Q: What does HSE06 (relaxed in HSE06) give for N occupying the oxygen site in amorphous 2:2:1 In-Ga-Zn oxide (at an O site originally bonded to Ga at 1.93 Å, In at 2.09 Å, Zn at 2.15 Å, In at 2.15 Å) (remark: a learned potential made the glass; not checked against measurements, and a related check on crystals missed; one site in one model)?
A: The E<sub>c</sub> − ε(+/0) is 0.86 eV, the E<sub>c</sub> − ε(0/-) is 0.79 eV, the ε(+/-) − E<sub>v</sub> is 1.68 eV, the ε(+/0) − E<sub>v</sub> is 1.65 eV and the ε(0/-) − E<sub>v</sub> is 1.72 eV.

Task: estimate the PBE0-D3(BJ)//ωB97X-D3(BJ) result for the TiBr<sub>3</sub>···SiH<sub>3</sub>Br product complex formed by gas-phase abstraction from TiBr<sub>4</sub> by SiH<sub>3</sub> (doublet) (remark: not checked against measurements).
Answer: ΔH(298 K) relative to separated reactants -126.7 kJ mol⁻¹

Q: What does r2SCAN+rVV10 give for wurtzite AlN with 16.7% Mg and 16.7% Si on the cation sublattice (stress-free, one quasi-random Al32Mg8Si8N48 cell, uniform polarization reversal through the layered hexagonal structure)?
A: The volume per cation at the transition state is 19.66 Å^3, the saddle-point c/a ratio is 1.278 and the calculated energy gap (at the transition state) is 3.38 eV.

Q: What does LDA on r2SCAN+rVV10 geometries give for a wurtzite-type AlN(0001) capacitor with N-terminated VN(111) electrodes at zero bias (8 cation planes thick, rock-salt VN strained to fit the film, abrupt single-domain model) (remark: the same calculation in HSE06 missed its lab check; the electrode is strained by up to 5.6%; an electrode reconstructed)?
A: The electron Schottky barrier height with polarization pointing away from the interface is 3.13 eV, the Φ<sub>n</sub> (P pointing toward the interface) is 3.61 eV, the p-type Schottky barrier with polarisation pointing away from the interface is 1.21 eV and the Φ<sub>p</sub> (P pointing toward the interface) is 0.73 eV.

Task: estimate the harmonic transition-state theory on rev-vdW-DF2 result for the reaction MoCl* → Mo* + Cl* on Mo(111) (remark: this method missed its lab check on barriers).
Answer: log10 of the forward rate coefficient in s⁻¹ at 200 °C 8.5, log10 of the forward rate coefficient in s⁻¹ at 300 °C 9.2, log10 of the forward rate coefficient in s⁻¹ at 400 °C 9.7 and log10 of the reverse rate constant in s⁻¹ at 300 °C, per site at unit coverages 10.1

Task: estimate the DD-r2SCAN result for a defect pair of an O self-interstitial and an O self-interstitial in c-In<sub>2</sub>O<sub>3</sub> (in its lowest form at each charge) (remark: not checked against measurements).
Answer: ε(0/2-) − E<sub>v</sub> 2.84 eV, pressure coefficient of ε(0/-2) − E<sub>V</sub> 5 meV/GPa and ∂(E<sub>CBM</sub> − ε(0/-2))/∂P 31 meV/GPa

Task: estimate the scalar-relativistic CCSD(T) result for the isolated neutral Mg–Cs diatomic system (lowest electronic state found, head-on collision, by centre-of-mass energy) (remark: not checked against measurements).
Answer: minimum interatomic separation R<sub>min</sub> in a collision at 1 eV 2.908 Å, minimum interatomic separation R<sub>min</sub> in a collision at 3 eV 2.356 Å, minimum interatomic separation R<sub>min</sub> in a collision at 10 eV 1.833 Å, minimum interatomic separation R<sub>min</sub> in a collision at 30 eV 1.453 Å, minimum interatomic separation R<sub>min</sub> in a collision at 100 eV 1.065 Å and minimum interatomic separation R<sub>min</sub> in a collision at 300 eV 0.791 Å

Task: estimate the DFT (r2SCAN) result for C-doped antipolar orthorhombic Pbca HfO<sub>2</sub> with 3.12% of the cation sites occupied by C (stress-free, one quasi-random Hf31CO64 cell) (remark: not checked against measurements).
Answer: energy difference from the polar Pca2_1 phase, E − E(Pca2_1) -12.0 meV per formula unit

Task: estimate the r2SCAN+rVV10 result for (Lu,Ta)-codoped Hf<sub>0.5</sub>Zr<sub>0.5</sub>O<sub>2</sub> in the non-polar Pbcn phase, with Lu on 3.12% and Ta on 3.12% of cation sites (stress-free, one quasi-random Hf15Zr15LuTaO64 cell).
Answer: average Bader charge per Lu atom 2.23 e, average Bader charge per Hf atom 2.74 e, average Bader charge per Zr atom 2.70 e, average Bader charge per Ta atom 3.05 e and average Bader charge per O atom -1.36 e

Q: What does r2SCAN + Landauer transport give for the fcc Ir(111) / 7 atomic planes of N-terminated WC-type TaN(0001) / fcc Ir(111) junction (listed from the bottom up, matched at 16:13:16 surface cells, strained by up to 1.8%, each crystal's close-packed rows turned from the last one's by 14° then 14°, the two leads twinned) (remark: this method missed its lab check on sharp joins of pure metals; an idealized interface)?
A: The Sharvin-corrected specific resistance is 12.4 fΩ m², the average probability of electron reflection is 95.9 % and the ballistic Landauer conductance per unit area is 0.07738 ×10¹⁵ S/m².

Task: estimate the a collision-limit estimate on CCSD(T)//PBE0-D3(BJ) result for the gas-phase reaction BiCl2(NHMe) → BiCl2 + NHMe (remark: not checked against measurements).
Answer: upper limit of log10 k∞ (k∞ in s⁻¹) at 200 °C -4.8, upper limit of log10 k∞ (k∞ in s⁻¹) at 300 °C -0.7 and upper limit of log10 k∞ (k∞ in s⁻¹) at 400 °C 2.2

Task: estimate the DFT (r2SCAN) result for an O atom (bonded to 1 In and 2 Zn; 3.17 Å from the defect) at an O vacancy (charge 0; the missing O was bonded to 3 In and 1 Zn; nearest metals In at 1.5 Å, Zn at 1.8 Å, In at 2.3 Å, In at 2.9 Å and Zn at 3.3 Å) in amorphous 5:1:6 indium-gallium-zinc oxide (remark: such values missed their lab check; a learned potential made the glass).
Answer: ¹⁷O quadrupolar coupling constant C_Q -3.34 MHz and asymmetry parameter η of the electric field gradient tensor 0.86

Task: estimate the rev-vdW-DF2 result for CN adsorbed on Si-terminated MnP-type RhSi(011) (axes b < a < c).
Answer: net Bader charge of the adsorbate -0.85 e, ΔWF on adsorption, 1.58 nm² per adsorbate 0.70 eV and highest-frequency harmonic mode of the adsorbate 2163 cm⁻¹

Task: estimate the RPBE//rev-vdW-DF2 result for CH<sub>2</sub>N* dissociation to CH<sub>2</sub>* + N* over the Ru/Si-terminated CsCl-type RuSi(110) slab.
Answer: E<sub>a</sub> from the adsorbed reactant 2.15 eV

Task: estimate the rev-vdW-DF2 result for the band of the wag of NH2 bonded to Al (mixed with the rock of NH2 bonded to Al; motion of the slab's own bonds; the highest in wavenumber of 3 such; one mode per cell) on AlN(0001) slab with its topmost Al atoms present as 75% Al–NH<sub>2</sub> and 25% Al–NH<sub>3</sub> (1.0 nm² cell) (remark: not checked against measurements; the slab has an unscreened polarization field).
Answer: infrared intensity I<sub>⊥</sub> (per cell, field perpendicular to the surface plane) 8.8 km/mol

Q: What does r2SCAN+rVV10 give for the reaction Al* + 3 F* + CH4(g) → Al vacancy + AlF2(CH3)(g) + HF(g) at a top Al atom (originally bonded to 5 F) on alpha-AlF<sub>3</sub>(11-20) (1.39 nm² cell) (remark: this method missed its lab check on which materials etch)?
A: The overall reaction energy, normalized per atom removed is 6.05 eV.